First-principles data

ZrSiO4 (I41/amd), interstitial Ta | HSE06 (remark: this charge state isn't settled) | distance from the Ta atom to its nearest neighbour, O (charge -2) 2.19 Å | distance from the Ta atom to its nearest neighbour, O (charge -3) 2.19 Å
bromellite (beryllium oxide), Ta at an interstitial site | r²SCAN (remark: the guest may have taken a host atom's site; this charge state isn't settled) | distance from the Ta atom to its nearest neighbour, O (charge +4) 1.87 Å | distance from the Ta atom to its nearest neighbour, O (charge +3) 1.91 Å | distance from the Ta atom to its nearest neighbour, O (charge +1) 1.97 Å